Simulation summary

hexagonal mercury(II) oxide, +0.75% biaxial strain in the (0001) plane by PBE+D3(BJ) => lowest zone-center optical phonon frequency (negative if imaginary) 35.81 cm-1
Bi3SbSe6 in R-3m by PBE+D3(BJ) => lowest zone-center optical phonon frequency (negative if imaginary) 41.38 cm-1